DFT results

lanthanum on the hafnium site near the interface of a-HfO2 on a-SiO2 (0.4 Å into the amorphous SiO2 from interface 2, at a site bonded to 7 O) was studied in HSE06 (remark: one site in one model), where its net spin moment of the cell at charge -1 equals 0.00 μ_B, its d(La–O), shortest bond of the La atom, q = -1 equals 2.290 Å and its Q(La) from IAO analysis, charge state -1 equals 1.25 e.
Within HSE06, C on Si's site near the interface of SiO2 on 4H-SiC(11-20) (0.6 Å into the amorphous SiO2 from interface 2, at a site bonded to 1 C + 3 O) (remark: one site in one model) is found to have a net spin moment of the cell at charge 0 of 0.00 μ_B, a d(C–O), shortest bond of the C atom, q = 0 of 1.377 Å and a Q(C) from IAO analysis, charge state 0 of 0.62 e.